DD-PBE0 on HSE06 geometries predicts that a substitutional fluorine impurity at the oxygen site next to a substitutional phosphorus impurity at the silicon site in α-quartz silicon dioxide (space group P3₂21) (charge -1, spin 1/2, about C1 symmetry, nucleus: O with 2 Si at 1.60 to 1.67 Å, 3.69 Å from the atom with the most spin) (remark: this charge is never the stable one) has an isotropic ¹⁷O hyperfine coupling a of -22.5 MHz, an axial ¹⁷O hyperfine coupling b (A∥ = a + 2b) of -5.02 MHz, a quadrupole coupling eQVzz/h of ¹⁷O of -4.92 MHz and a net spin on the atom (in its Voronoi cell) of 0.033 electrons.

PBEsol on HSE06 geometries predicts that a substitutional aluminum impurity at the hafnium site next to a substitutional fluorine impurity at the oxygen site in monoclinic hafnia (space group P2₁/c) (charge +1, spin 1/2, on the O site with 3 Hf at a mean 2.08 Å, about C1 symmetry, nucleus: O with 1 Al at 1.94 Å and 3 Hf at 2.23 to 2.67 Å, 2.4 Å from the atom with the most spin) (remark: a lower, rearranged state exists) has an isotropic ¹⁷O hyperfine coupling a of -20.4 MHz, an axial ¹⁷O hyperfine coupling b (A∥ = a + 2b) of -29.3 MHz, a quadrupole coupling eQVzz/h of ¹⁷O of -2.97 MHz and a net spin on the atom (in its Voronoi cell) of 0.193 electrons.

r2SCAN on HSE06 geometries predicts that a substitutional carbon impurity at the aluminum site in alpha-aluminum oxide (charge +3, spin 1, about C1 symmetry, nucleus: O with 3 Al at 1.88 to 2.00 Å, with the most spin, mean of 2 alike) (remark: in a test radical the isotropic part was over 25% off the all-electron value) has an isotropic ¹⁷O hyperfine coupling a of -43.3 MHz and an axial ¹⁷O hyperfine coupling b (A∥ = a + 2b) of -51.8 MHz.

PBEsol on HSE06 geometries predicts that a substitutional iron impurity at the gallium site in monoclinic IGZO (InGaZnO₄) (space group P2/m) (Ga and Zn ordered in rows, charge 0, spin 5/2, about Cs symmetry, nucleus: O with 1 Fe at 1.97 Å and 3 In at 2.20 to 2.23 Å, 1.97 Å from the atom with the most spin) has an isotropic ¹⁷O hyperfine coupling a of -12.3 MHz, an axial ¹⁷O hyperfine coupling b (A∥ = a + 2b) of -1.94 MHz, a quadrupole coupling eQVzz/h of ¹⁷O of -0.45 MHz and a net spin on the atom (in its Voronoi cell) of 0.151 electrons.

r2SCAN on HSE06 geometries predicts that a substitutional aluminum impurity at the zirconium site in baddeleyite (zirconium dioxide) (charge +1, spin 1, about C1 symmetry, nucleus: O with 1 Al at 1.98 Å and 3 Zr at 2.20 to 2.64 Å, 3.05 Å from the atom with the most spin) (remark: a lower, rearranged state exists; in a test radical the isotropic part was over 25% off the all-electron value) has an isotropic ¹⁷O hyperfine coupling a of -9.02 MHz and an axial ¹⁷O hyperfine coupling b (A∥ = a + 2b) of -7.84 MHz.

HSE gives a substitutional carbon impurity at the oxygen site in β-gallium(III) oxide (charge +3, spin 1/2, on the O site with 3 Ga at a mean 1.91 Å, about C1 symmetry, nucleus: O with 1 C at 1.37 Å and 2 Ga at 1.94 to 2.20 Å, 1.37 Å from the atom with the most spin) (remark: this charge is never the stable one) an isotropic ¹⁷O hyperfine coupling a of -8.38 MHz, an axial ¹⁷O hyperfine coupling b (A∥ = a + 2b) of -14.9 MHz, a quadrupole coupling eQVzz/h of ¹⁷O of -6.80 MHz, a field-gradient asymmetry η of 0.89, a net spin on the atom (in its Voronoi cell) of 0.081 electrons and a net s spin on the atom (in its PAW sphere) of 0.001 electrons.